Simulation summary

When As on Si's site next to P on Si's site in α-quartz SiO2 [P3221] (charge +1, spin 1/2, about C1 symmetry, nucleus: O with 1 P at 1.52 Å and 1 As at 2.01 Å, 2.01 Å from the atom with the most spin) is calculated with HSE06 (remark: this charge is never the stable one), the Np↑ − Np↓ in the atom's PAW sphere is 0.183 electrons.